- I-modified H-Si(111) (originally one H on each top Si, 7.8 I/nm² in place of H), recoil ejection of SiI from the surface, kick along the outward normal to the group SiI as a whole, which has 3 Si-Si bonds to the surface and whose Si lies 2.45 Å below the highest atom, 1.15 nm² cell at 0 K, one trajectory after a recoil of 29.07 eV, the departing fragment being the kicked atoms with any ligands that hung on them, less any that have broken away: r2SCAN molecular dynamics E$_{⊥}$ of the departing fragment at 64.35 fs 21.21 eV, E$_{⊥}$ of the departing fragment at 74.16 fs 20.68 eV, E$_{⊥}$ of the departing fragment at 121.66 fs 1.64 eV, E$_{⊥}$ of the departing fragment at 137.27 fs 1.64 eV
- fluorinated ($\bar{1}$11) facet of m-HfO$_{2}$ (θ_F = 18.3 nm⁻²), C atom (bonded to 3 H and N; 1.7 Å above the adsorbate-free surface's top heavy atom) of intact adsorbed HfCp(NMe2)3, adsorbed at a surface density of 0.76 × 10¹⁴ per cm²: r2SCAN+rVV10 (remark: the surface is metastable, as it has a lower form; a bond of the surface opens) min. C-H bond distance 1.09 Å, d$_{max}$(C–H) 1.10 Å, C-N bond distance 1.45 Å
- Pt [Fm$\bar{3}$m], freestanding 1.13 nm thick membrane with (111) surface orientation, made, 5 atomic layers thick, top surface covered by an ordered chlorine overlayer at 7.5 atoms nm⁻², T = 300 K, current ∥ [10$\bar{1}$]: PBEsol (remark: not checked against measurements; the adsorbed atoms are so close that they probably repel and overlap) conductance per unit width in the ballistic limit 21.3 G₀/nm, G$_{ballistic}$/A 1.46 ×10¹⁵ S/m², bulk-normalized ballistic conductance per area 0.682, σ/σ$_{bulk}$ in the constant relaxation time approximation with τ = τ$_{bulk}$ 0.404, ballistic conductance ratio G/G$_{clean}$ (same crystallographic direction) 0.749
- Te-doped diamond (Fd-3m) with [Te] = 5.5×10²¹ cm⁻³ (3.12 at.% on C sites), ordered neutral dopants, r2SCAN lattice parameters of the pristine host, site symmetry 3m, spin-orbit coupling neglected: TASK on r2SCAN geometries (remark: not checked against measurements; another form is close in energy, and other methods may prefer it; its carriers are neither clearly free nor bound) calculated mean energy of the in-gap impurity band above the valence band maximum 3.55 eV, calculated energy of the in-gap impurity band bottom with respect to the valence band edge 2.77 eV, calculated upper limit of the impurity-induced band of gap states above the valence band maximum (VBM) 3.90 eV, in-gap impurity band (IB) occupancy 97 %, degree of localisation on Te of the impurity band in the gap 34 %, projection of the in-gap impurity band onto the atoms adjacent to Te 32 %
- H$_{3}$O⁺-promoted hydrolysis of the Si–N bond of the Si3N4 model cluster Si(NH$_{2}$)$_{2}$(OH)-NHSiH$_{3}$ in water, 2 additional explicit H₂O, etchant at 1 mol L⁻¹, associative reaction path: DLPNO-CCSD(T)/CBS//B3LYP-D4 plus ωB97M-V/SMD solvation (remark: this method missed its lab check) free energy of TS4 (2 hydrogen transfers) relative to the isolated reactants at 25 °C -10.7 kJ/mol, ΔG(separated reactants → adduct Int4) at 25 °C -87.0 kJ/mol, Gibbs free energy of the fifth transition state (Si–N bond cleavage) relative to the separated reactants at 25 °C -68.5 kJ/mol, Gibbs energy ΔG of the post-reactive complex relative to the reactants at infinite separation (25 °C) -126.9 kJ/mol
- a-In–Ga–Zn–O with cation ratio In:Ga:Zn = 4:2:3, O atom (bonded to 2 In and 2 Zn; 3.19 Å from the defect) at an O vacancy holding one H (charge -1; as H on metal; the missing O was bonded to 2 In and 1 Ga; nearest metals In at 1.8 Å, In at 1.8 Å, Ga at 2.1 Å, In at 3.1 Å and Ga at 3.2 Å): LAK on r2SCAN geometries (remark: such values missed their lab check; a learned potential made the glass; it may ionize in a larger cell; metals trap two of the electrons, and in HSE06 such forms are almost never as stable as charge +1) ¹⁷O NMR quadrupolar coupling parameter C_Q -4.13 MHz
- a single F adatom on bare ZrN(100): transition-state theory on r2SCAN+rVV10 (remark: this method missed its lab check on barriers; the program warned about an electronic state) k$_{hop}$ per path along the easiest direction (T = 25 °C) 860 s⁻¹, k$_{hop}$ per path along the easiest direction (T = 100 °C) 68000 s⁻¹, k$_{hop}$ per path along the easiest direction (T = 250 °C) 1e+07 s⁻¹, k$_{hop}$ per path along the easiest direction (T = 400 °C) 1.6e+08 s⁻¹
- C [Fd$\bar{3}$m], substitutional gallium dopant (GaC), charge 0, spin 1/2, about C3v symmetry, nucleus: C with 3 C at 1.49 to 1.50 Å and 1 Ga at 1.86 Å, with the most spin: PBEsol on HSE06 geometries isotropic ¹³C hyperfine coupling constant 21.1 MHz, axial component b of the carbon-13 hyperfine tensor (A∥ = a + 2b) 29.7 MHz, local spin population from Voronoi analysis 0.240 electrons
- the reaction AlH(CH3)2* → Al(CH3)2* + H* on Al-terminated RuAl(100) precovered with 1.9 dmbd per nm², 1.61 nm² cell, dmbd: 2,3-dimethylbutadiene: harmonic transition-state theory on r2SCAN+rVV10//rev-vdW-DF2 (remark: the same calculation in rev-vdW-DF2 missed its lab check on clean surfaces' barriers) log10(k$_{f}$/s⁻¹) at 200 °C 0.0, log10(k$_{f}$/s⁻¹) at 300 °C 2.4, log10(k$_{f}$/s⁻¹) at 400 °C 4.1, log10 of the reactive uptake coefficient at 300 °C, excluding site blocking by the layer -0.1
- alpha-Al$_{2}$O$_{3}$, nitrogen–hafnium complex (NO–HfAl), most stable geometry for each charge state: DD-r2SCAN (remark: the supercell may bias an open shell's anisotropy; not checked against measurements) gradient of formation energy against tensile biaxial strain, (001) plane, charge -1, p-type limit (E$_{F}$ at VBM) -547 meV/%, strain derivative of the defect formation energy for uniaxial stress along [100] (tensile strain positive), charge state -1, E$_{F}$ at the VBM, minimum over defect orientations -214 meV/%, max ∂E$_{form}$/∂ε for [100] uniaxial stress, tension positive, maximum taken over orientations, charge state q = -1, ε$_{F}$ = VBM -158 meV/%
- LaAlO$_{3}$ in the amorphous state, one Kr atom, diffusion bottleneck in a single cell, its center 1.93 Å from the closest atom of the guest-free glass, closest contact d(Kr–O) = 2.66 Å: r2SCAN+rVV10 (remark: not checked against measurements; a learned potential made the glass; bonds of the glass change) activation energy for permeation, from the gas phase to the top of the easiest path through the glass 3.17 eV, diffusion activation energy E$_{D}$ (maximum along the most favourable pathway through the glass, measured from the most stable site) 1.92 eV, zero-point energy correction to the permeation barrier 0.02 eV
- NbP [I4$_{1}$md], freestanding 0.66 nm thick membrane with (112) surface orientation, made, 6 atomic layers thick, inequivalent surfaces, Nb-terminated top covered by an ordered chlorine overlayer at 3.4 atoms nm⁻²: PBEsol on rescaled r2SCAN geometries (remark: functionals differ widely on its moments) highest atom-resolved magnetic moment 0.00 Bohr magnetons
- clean Co(0001) surface, Co atom (bonded to 7 C, and to 2 Co of the surface) of intact adsorbed CoCp(CO)2, adsorbed at a surface density of 1.19 × 10¹⁴ per cm²: r2SCAN on r2SCAN+rVV10 geometries net Bader charge of the cobalt atom in the ground state 0.54 e, Bader charge of Co with the core hole (hole charge included) 0.41 e, ground-state local spin moment of Co 0.27 Bohr magnetons, on-site spin magnetic moment μ$_{s}$ of Co (XPS final state, with core hole) 0.16 Bohr magnetons, core-hole-induced increase in the adsorbate's Bader electron count (overestimates CT) 0.98
- Pd$_{2}$Si [P$\bar{6}$2m], calcium diffusion by exchange with a vacancy, occupying the Pd lattice site, associated with a missing Pd atom: r²SCAN (remark: not checked against measurements; activation energies built on it missed their lab check) E$_{m}$ in the (001) plane 1.11 eV, upper bound on the migration barrier for three-dimensional diffusion 2.34 eV, E$_{saddle}$,max (solute hops) − E$_{min}$ (solute–vacancy pair) 0.42 eV
- ligand substitution [Pd(C$_{2}$H$_{3}$O$_{2}$)(H$_{2}$O)$_{3}$]⁺ + C$_{2}$H$_{3}$O$_{2}$⁻ → [Pd(C$_{2}$H$_{3}$O$_{2}$)$_{2}$(H$_{2}$O)$_{2}$] + H$_{2}$O in aqueous solution, ligand, in any protonation state: acetate: ωB97M-V/SMD//B3LYP-D4 with no outer waters (remark: this method missed its lab check; the method's mean absolute error on like measurements is 9.3 log units) binding constant expressed as log10 K at 25 °C 10.4, standard free energy of reaction (ΔG°_r, 25 °C) -59.2 kJ/mol
- sphalerite-type GaN with Li and Nb occupying 4.17% and 4.17% of the cation sublattice, respectively, unstressed, disorder represented by a single Ga$_{44}$Li$_{2}$Nb$_{2}$N$_{48}$ quasirandom cell: r2SCAN+rVV10 CN_eff(N) 3.9, d$_{mean}$(N), bond length 1.948 Å